First-principles data

Task: estimate the DD-RSH-CAM result for Li_Al in alpha-AlF₃ (remark: this charge state isn't settled).
Answer: r_min(Li–F), charge state q = -1 1.71 angstrom, Li off-site displacement, q = -1 0.29 angstrom, r_min(Li–F), charge state q = -2 1.90 angstrom and Li off-site displacement, q = -2 0.01 angstrom